Compound & Symmetry & Functional & Result \\
\hline
Ag2AlGaSe4 & I-4 & HSE & density 5.233 g/cm³; mean distance to the nearest neighbour 2.470 Å; lattice constant a 6.018 Å; lattice constant c 11.01 Å; mean distance from the Ag site to its 4 nearest neighbours 2.669 Å \\
monoclinic Sr$_2$AgSn & No. 11 & r²SCAN & density 4.960 g/cm³; mean distance to the nearest neighbour 3.119 Å; lattice constant a 6.415 Å; lattice constant b 4.913 Å; lattice constant c 9.110 Å; β of the conventional cell 110.5 ° \\